## K3NiF6 (I4/m, No. 87)
r²SCAN+U results
remark: the magnetic order is undecided
highest magnetic moment on any atom: 0.90 Bohr magnetons
net magnetization: 0.07 T
E(lowest non-FM order) − E(FM): 0.0 meV per magnetic atom

## BaTbCuO2(BO3) (P4bm, No. 100)
r2SCAN results
elastic shear modulus: 65 GPa
elastic modulus: 165 GPa

## Th2ZrO6 (Imm2, No. 44)
HSE06 results
theoretical energy gap: 5.42 eV

## NaLi3N4 (Cmmm, No. 65)
r2SCAN results
volume per atom: 10.8 A^3/atom

## KVO3 (C2/m, No. 12), spin polarisation off
r2SCAN results
formation enthalpy: -2.50 eV/atom
measured: KVO3 (orthorhombic, Pbcm): formation enthalpy = -1170 kJ/mol

## FeF4 (I4/mmm, No. 139)
r²SCAN+U results
D_calc: 3.57 g/cm^3

## Ru2Se3Br (R-3)
HSE06 results
theoretical direct gap Eg^dir: 1.40 eV

## NaCaY2F9 (P-3, No. 147)
r²SCAN0 results
theoretical direct gap Eg^dir: 11.59 eV
D_calc: 4.26 g/cm^3
energy above the convex hull of competing phases: 0 meV atom⁻¹

## BeF2 (Fd-3m)
r2SCAN results
formation enthalpy: -3.48 eV/atom
measured: formation enthalpy = -242 kcal/mol (β-cristobalite type, 298 K)

## LaCeAl2O6 (R32, No. 155)
r2SCAN results
D_calc: 6.58 g/cm^3
energy above the convex hull of competing phases: 0 meV atom⁻¹
cohesive energy Ec: 6.81 eV/atom

## TiTe (P4/nmm, No. 129)
r2SCAN results
net magnetic moment μ: 0.00 μB per atom

## LiCo2CrO4 (C2/m, No. 12)
r²SCAN+U results
D_calc: 5.46 g/cm^3
energy above the convex hull of competing phases: 46 meV atom⁻¹